First-principles data

HISS gives La₃RuSb in Pm3̄m, no. 221 a calculated band gap of 0.0 eV. SOGGA11-X predicts that CaPbS₂ in R3̄m, no. 166 has a calculated band gap of 4.1 eV. GGA-PBEsol predicts that AsPPbZn in R3m, no. 160 has an elastic constant C33 of 108.2 GPa, an elastic constant C44 of 17.91 GPa, a Poisson's ratio (Hill average) of 0.302, a longitudinal speed of sound in a polycrystal of 3.796 km/s, a transverse speed of sound in a polycrystal of 2.022 km/s and an elastic Debye temperature of 231.1 K. GGA-PBEsol gives Sc2SbSe in R-3m a calculated band gap of 0.0 eV. r²SCAN predicts that ScZrGe2As2 in P4mm has a density of states within about 0.2 eV of the Fermi level of 0.494 states/eV per atom. HISS predicts that Al₂CaSSe₃ in Ccc2, no. 37 has a calculated band gap of 4.6 eV. r2SCAN+D3(BJ)-ATM gives Ga₃LaSc₂ in P4/mmm, no. 123 (+1.6% biaxial strain in the (001) plane, other dimensions held) a density of states within about 0.2 eV of the Fermi level of 0.465 states/eV per atom, an energy relative to the unstrained cell of 5.322 meV/atom and a mean in-plane stress, positive in tension of 2.457 GPa. PET-OMAD-S (machine-learned potential) gives GeSi in P4₃22, no. 95 (+2.4% uniaxial strain along [001]) an energy relative to the unstrained cell of 3.454 meV/atom and a uniaxial stress, positive in tension of 2.209 GPa. HSEsol+SOC gives GaSc₃Zn₂ in P3̄m1, no. 164 a calculated band gap of 0.0 eV. MACE-MPA-0 (machine-learned potential) predicts that MgOY₃ in Pm3̄m, no. 221 has a bulk modulus of 73 GPa. PET-OMat-S (machine-learned potential) gives CuIr₂Sn in Fm3̄m, no. 225 a volume of 15 Å³ per atom. PBEsol+DMFT gives Co₂HfZnZr in Imm2, no. 44 (+0.75% uniaxial strain along [010]) a largest lasting moment of a d shell in the paramagnet of 0.140 μB, a largest instantaneous moment of a d shell of 1.420 μB and a mass enhancement of the quasiparticles of 1.188. HSE06 predicts that LaSc2In3Te6 in Cm has a calculated band gap of 0.4 eV. GGA-PBEsol predicts that Cu₂O₂Sr in I4₁/amd, no. 141 (+2% uniaxial strain along [001], other dimensions held) has a lowest optical phonon at the zone centre (negative if imaginary) of 53.69 cm⁻¹, a mean electronic relative permittivity of 6.170, a long-wavelength refractive index (mean over directions) of 2.484 and a birefringence (extraordinary less ordinary index) of -0.105. HSE06+D3(BJ) gives Ti3TeSe5 in P31m a density of states within about 0.4 eV of the Fermi level of 0.209 states/eV per atom, a shear modulus (Hill average) of 35.31 GPa, a Young's modulus (Hill average) of 83.17 GPa, a highest zone-centre vibration of the computed cell of 334.0 cm⁻¹, an energy of mixing from TiTe2 and TiSe2 in the P-3m1 structure of 7.798 meV/atom and a Poisson's ratio (Hill average) of 0.177. r2SCAN+rVV10 predicts that HgZn3STe3 in R3m has a formation energy of -0.5 eV per atom. PET-OMAD-S (machine-learned potential) gives Pt₂SSe in P4̄m2, no. 115 (-3% uniaxial strain along [110]) (remark: without LO-TO splitting) a highest zone-center phonon of 419 cm⁻¹. PBEsol+SOC gives GaMgTaZn in I4̄m2, no. 119 (remark: doubtful: it includes the strain energy of another functional's geometry) a formation energy of 0.1 eV per atom. mBEEF predicts that Mg₅S₄Te in I4̄m2, no. 119 (+1.5% biaxial strain in the (001) plane) has a calculated smallest direct gap of 3.041 eV. HSE06 predicts that HfPd3Au2 in Cmmm has a calculated band gap of 0.0 eV. r²SCAN gives AgCa₂ in I4/mmm, no. 139 a density of 3.390 g/cm³, a mean distance to the nearest neighbour of 3.186 Å, a lattice constant a of 3.716 Å, a lattice constant c of 13.34 Å and a mean distance from the Ca site to its 9 nearest neighbours of 3.468 Å. B3LYP+SOC predicts that Br₂O₂Sr₂Zn in C2/m, no. 12 has a calculated band gap of 5.5 eV. PET-MAD-S 1.6 (machine-learned potential) predicts that BaB2HfO6 in R-3 has a bulk modulus of 98 GPa. r²SCAN gives EuLa2Ga3 in P4/mmm a lowest optical phonon at the zone centre (negative if imaginary) of 57.52 cm⁻¹. HSE06 predicts that Pb₃S₂Se in P3̄m1, no. 164 has a calculated band gap of 0.7 eV. DSH gives MgO₂Zn in Cmmm, no. 65 (at 1.5 GPa) a calculated band gap of 5.3 eV. As measured, Mg0.5Zn0.5O (alloy) has a band gap of 4.5 eV (film, metastable solid solution). HISS+SOC predicts that CsAgO2 in C2/c has a volume of 24 Å³ per atom. GGA-PBEsol gives Ni2AuSi in P4/mmm a bulk modulus of 209 GPa. WC gives ilmenite-type CdO₃Sn a formation energy of -1.5 eV per atom. LDA gives AsZr₂ in P4/nmm, no. 129 a density of states within about 0.2 eV of the Fermi level of 0.574 states/eV per atom. GGA-PBEsol gives Ba₂PbSe₄Sr in P2/m, no. 10 a bulk modulus of 44 GPa. SevenNet-0 (machine-learned potential) predicts that GeLaPRu₂ in I4mm, no. 107 (+1% biaxial strain in the (001) plane) (remark: without LO-TO splitting) has a highest zone-center phonon of 336 cm⁻¹.